DFT results

1. Ag2Sc4Sn2Zn (#164): r²SCAN net spin moment 0.25 Bohr magnetons per atom
2. NaP2Sn2 (#166): rev-vdW-DF2 net spin moment 0.00 Bohr magnetons per atom
3. BaFe4O7 (#1): r2SCAN+U net spin moment 0.00 Bohr magnetons per atom
4. MnO(OH)2 (manganous acid) (#9): r2SCAN+U net spin moment 0.00 Bohr magnetons per atom
5. Ba2O6SrW (#14): GGA-PBEsol net spin moment 0.00 Bohr magnetons per atom
6. Ba2CuO4Pd (#12): r²SCAN net spin moment 0.00 Bohr magnetons per atom
7. AuMn2 (#139): r²SCAN net spin moment 0.00 Bohr magnetons per atom
8. As4In2Sr3 (#58): r²SCAN net spin moment 0.00 Bohr magnetons per atom
9. Be3SiB2 (Pn-3m): GGA-PBE net spin moment 0.00 Bohr magnetons per atom
10. B6W (#221): r²SCAN net spin moment 0.50 Bohr magnetons per atom
11. Li2SiO3 (dilithium metasilicate) (#36): r2SCAN+rVV10 net spin moment 0.00 Bohr magnetons per atom
12. Li3O5V2 (#2): r²SCAN net spin moment 0.00 Bohr magnetons per atom
13. PdO2 (P-3m1): r2SCAN+rVV10 net spin moment 0.00 Bohr magnetons per atom
14. CoRh3 (#221): r²SCAN net spin moment 0.94 Bohr magnetons per atom
15. Ca2O8Pt3 (#166): r²SCAN net spin moment 0.00 Bohr magnetons per atom
16. GdTaWB6 (P6mm): GGA-PBE net spin moment 0.76 Bohr magnetons per atom
17. Y2Se3 (diyttrium triselenide) (#12): HSE06 net spin moment 0.00 Bohr magnetons per atom
18. AcRu4Sb12 (Im-3): r²SCAN net spin moment 0.00 Bohr magnetons per atom
19. CrF6K2Mg (#123): HSE06 net spin moment 0.00 Bohr magnetons per atom
20. ordered Sn0.25Si0.75S2 (#5): r2SCAN+rVV10 net spin moment 0.00 Bohr magnetons per atom
21. AgAs2Cs2K3 (#160): r2SCAN+rVV10 net spin moment 0.00 Bohr magnetons per atom
22. Al3FeGe2Y3 (#189): r²SCAN net spin moment 0.00 Bohr magnetons per atom
23. FO2SbZn (#4): HSE06+D3 net spin moment 0.00 Bohr magnetons per atom
24. AlAs3In2 (#119): r2SCAN+rVV10 net spin moment 0.00 Bohr magnetons per atom
25. CoSbOF5 (P2/c): r2SCAN+U net spin moment 0.00 Bohr magnetons per atom
26. Li2CaRu3P3 (P4/nmm): r²SCAN net spin moment 0.00 Bohr magnetons per atom
27. BaCu2O2 (#141): HSE06 net spin moment 0.00 Bohr magnetons per atom
28. Au2CsLiTe2 (#66): r2SCAN+rVV10 net spin moment 0.00 Bohr magnetons per atom
29. HKMnO (#29): r2SCAN+rVV10 net spin moment 0.00 Bohr magnetons per atom
30. monoclinic wolframite-type cupric tungstate (#13): GGA-PBEsol net spin moment 0.00 Bohr magnetons per atom
31. AgMgAlF6 (Pmma): r²SCAN net spin moment 0.00 Bohr magnetons per atom
32. RuSbU (#189): r²SCAN net spin moment 0.75 Bohr magnetons per atom